Ca8N4Se (F-43m) was studied in r2SCAN, where its slope of Eg versus pressure equals 6.7 meV/GPa, its calculated derivative of the band gap with respect to ln V equals -0.35 eV, its calculated V(∂Eg^dir/∂V) equals -0.35 eV and its bulk modulus of elasticity equals 53.0 GPa. AgSb (P-1) was studied in r2SCAN, where its wavelength of the dip in R(λ) equals 630 nm and its reflectivity at the dip wavelength equals 56 %. cesium sodium gadolinium iodide (Cs2NaGdI6) (No. 225) was studied in HSE06, where its calculated band gap Eg equals 3.95 eV. Within r2SCAN+rVV10, francium palladium neptunium sulfide (Fr2Pd3NpS6) (No. 69) is found to have a mean Bader charge on francium atoms of 0.85 e, a mean Bader charge on palladium atoms of 0.29 e, a mean Bader charge on neptunium atoms of 1.98 e and a mean Bader charge on sulfur atoms of -0.75 e. intermetallic Ni5Rh2Pt2 (No. 12) was studied in r2SCAN, where its nearest-neighbour bond length d(Ni–Rh) equals 2.50 Å, its Ni–Ni nearest-neighbor distance equals 2.52 Å and its nearest-neighbour bond length d(Ni–Pt) equals 2.53 Å. Within r2SCAN+U+rVV10, rubidium cadmium iron chloride (RbCdFe2Cl8) (No. 12) is found to have a V/N of 27.8 A^3/atom. AsSe2Te3Y6 (No. 12) was studied in r2SCAN+rVV10, where its imaginary part of the interband dielectric function at 0.5 eV equals 75, its imaginary part of the interband dielectric function at 0.75 eV equals 20, its imaginary part of the interband dielectric function at 1 eV equals 6.8, its imaginary part of the interband dielectric function at 1.25 eV equals 8.4, its imaginary part of the interband dielectric function at 1.5 eV equals 16 and its imaginary part of the interband dielectric function at 2 eV equals 5.5. LaMgPd4Al2 (R-3m) was studied in r2SCAN, where its nearest-neighbour bond length d(Mg–Pd) equals 2.56 Å, its nearest-neighbour bond length d(Pd–Al) equals 2.60 Å and its nearest-neighbour bond length d(La–Pd) equals 3.12 Å. calcium copper phosphide (CaCu2P2) (No. 139) was studied in r2SCAN, where its average interband ε₂ between 800 and 2500 nm equals 7.2. intermetallic Au5ZnBi (No. 123) was studied in r2SCAN, where its CIELAB lightness equals 88, its colour parameter a* equals 1, its CIELAB b* equals 4 and its C* value in CIELAB color space equals 5. Within r2SCAN, InNaO8Se2 (No. 12) is found to have a mh* along b of 1.7 m_0, an effective mass of holes in a direction inclined at 20° to [10−1] of 2.5 m_0 and an effective mass of holes in a direction inclined at 12° to [101] of 17 m_0. AsInSe3 (No. 12) was studied in r2SCAN+rVV10, where its mean Bader charge on indium atoms equals 1.16 e, its mean Bader charge on arsenic atoms equals 0.51 e and its mean Bader charge on selenium atoms equals -0.56 e. tungsten iridium platinum boride (W2Ir2PtB5) (No. 44) was studied in r2SCAN, where its ΔHf equals -0.35 eV per atom. Within r2SCAN, tetrasodium silicate (No. 2) is found to have a number of 3p electrons per silicon atom in filled states of 0.9, a centre of gravity of the occupied Si 3p states with respect to the top of the valence band of -3.16 eV, a number of 2p electrons per oxygen atom in filled states of 5.3 and a centre of gravity of the occupied O 2p states with respect to the top of the valence band of -1.59 eV. MgTiPtCu (F-43m) was studied in r2SCAN, where its real part of the relative permittivity at 633 nm equals -2.8 and its imaginary relative permittivity (2nk) at 633 nm equals 18. GdRbSSe (No. 160) was studied in HSE06, where its calculated band gap Eg equals 2.88 eV.